{"formula": "α-cristobalite SiO2(101) with a single-silanol density of 4.9 nm⁻²", "case": "reaction O-GaMe2* + Me2NNH2 → O-GaMe(NHNMe2)* + CH4 (co-reactant's ligand exchange; following O-H* + GaMe3 → O-GaMe2* + CH4; the grafted Ga is bonded to one O and one OH of the surface), in-plane supercell area of 1.63 nm²", "xc": "transition-state theory on rev-vdW-DF2//r2SCAN+rVV10", "remark": "r2SCAN+rVV10 missed its lab check on barriers", "log10 of the rate constant of crossing the barrier in s⁻¹ (from the adsorbed state, 100 °C)": -2.6, "log10 of the rate constant of crossing the barrier in s⁻¹ (from the adsorbed state, 200 °C)": 0.4, "log10 of the rate constant of crossing the barrier in s⁻¹ (from the adsorbed state, 300 °C)": 2.4, "log10 of the rate constant of crossing the barrier in s⁻¹ (from the adsorbed state, 400 °C)": 3.7}
{"formula": "an As vacancy near the interface of pseudomorphic In0.5Ga0.5P on GaAs(001)", "case": "2.1 Å into the GaAs from interface 1, at a site bonded to 4 Ga", "xc": "TASK", "remark": "one site in one model; the defect moves or rebonds away from this site; not converged with the cell's size; the same calculation in HSE06 missed its lab check", "transition level above valence band of GaAs (-1/-3) [eV]": 0.88}
{"formula": "amorphous Ga-Zn oxide (Ga:Zn = 5:1)", "case": "O atom (of a hydroxyl; neighbours Ga at 1.89 Å (which has 4 O), Zn at 2.02 Å (4 O), Zn at 2.20 Å (5 O); H at 1.007 Å; 1.01 Å from the defect) at interstitial H (charge +1; as a hydroxyl; nearest metals Ga at 2.4 Å, Zn at 2.5 Å, Zn at 2.5 Å, Ga at 2.6 Å and Ga at 2.8 Å)", "xc": "r2SCAN", "remark": "such values missed their lab check; a learned potential made the glass", "quadrupole coupling C_Q of ¹⁷O [MHz]": -3.52, "field-gradient asymmetry η": 0.62}
{"formula": "amorphous MgAl2O4 with one added Rh atom", "case": "charge state +3, ground-state site in each structural model, averaged over models", "xc": "r2SCAN", "remark": "this method missed its lab check; a learned potential made the glass", "distance from Rh to its nearest atom [Å]": 1.98}